tetragonal Zn3Zr2Ti [No. 123] was studied in PET-OMat-S (machine-learned potential), where its Voigt–Reuss–Hill shear modulus equals 42.90 GPa, its VRH Young's modulus equals 113.4 GPa, its elastic tensor component C11 equals 130.3 GPa, its elastic tensor component C12 equals 94.65 GPa, its elastic tensor component C13 equals 93.23 GPa and its elastic tensor component C33 equals 134.1 GPa.

Within PET-OMat-S (machine-learned potential), SnSi4C5 [Imm2] is found to have a Voigt–Reuss–Hill shear modulus of 152.5 GPa, a VRH Young's modulus of 358.7 GPa, a polycrystalline Poisson's ratio ν (Hill average) of 0.176, a Vickers hardness predicted by an empirical model of 23.03 GPa, a longitudinal sound velocity vl (polycrystalline) of 9.603 km/s and a transverse wave speed cT in a polycrystalline solid of 6.021 km/s.

Within PET-MAD-S 1.6 (machine-learned potential), rhombohedral ZrHfGe2 [No. 166] is found to have a Voigt–Reuss–Hill shear modulus of 51.22 GPa, a VRH Young's modulus of 134.0 GPa, an elastic tensor component C11 of 183.1 GPa, an elastic tensor component C12 of 63.97 GPa, an elastic tensor component C13 of 99.51 GPa and an elastic tensor component C33 of 153.2 GPa.

tetragonal scandium orthotantalate (ScTaO4) [No. 119] was studied in SevenNet-l3i5 (machine-learned potential), where its Voigt–Reuss–Hill shear modulus equals 51.15 GPa, its VRH Young's modulus equals 139.7 GPa, its polycrystalline Poisson's ratio ν (Hill average) equals 0.366, its longitudinal sound velocity vl (polycrystalline) equals 6.385 km/s, its transverse wave speed cT in a polycrystalline solid equals 2.938 km/s and its Debye temperature ΘD from the average sound velocity equals 413.5 K.

Within PET-OMat-S (machine-learned potential), rhombohedral Zn5S2Te3 [No. 160] is found to have a Voigt–Reuss–Hill shear modulus of 23.54 GPa, a VRH Young's modulus of 60.94 GPa, an elastic tensor component C11 of 85.91 GPa, an elastic tensor component C12 of 33.79 GPa, an elastic tensor component C13 of 26.82 GPa and an elastic tensor component C33 of 98.13 GPa.

Zr3TiC [Pm-3m] was studied in SevenNet-l3i5 (machine-learned potential), where its Voigt–Reuss–Hill shear modulus equals 43.79 GPa, its VRH Young's modulus equals 118.8 GPa, its elastic tensor component C11 equals 245.6 GPa, its elastic tensor component C12 equals 84.02 GPa, its elastic tensor component C44 equals 28.33 GPa and its polycrystalline Poisson's ratio ν (Hill average) equals 0.356.

tetragonal VZnAgO4 [No. 82] was studied in DFT (PBEsol), where its Voigt–Reuss–Hill shear modulus equals 15.49 GPa, its VRH Young's modulus equals 43.01 GPa, its elastic tensor component C11 equals 80.21 GPa, its elastic tensor component C12 equals 47.94 GPa and its elastic tensor component C13 equals 59.84 GPa.

Within MACE-MPA-0 (machine-learned potential), triclinic PbSn5Si4Ge2 [No. 1] is found to have a Voigt–Reuss–Hill shear modulus of 19.66 GPa, a VRH Young's modulus of 52.40 GPa, a maximum zone-centre vibrational frequency of the computational cell of 295.8 cm^-1, an E_mix (ref. Sn3Si2Ge and Pb3Si2Ge, both Imm2) of 7.565 meV atom⁻¹, a polycrystalline Poisson's ratio ν (Hill average) of 0.333 and a longitudinal sound velocity vl (polycrystalline) of 3.880 km/s.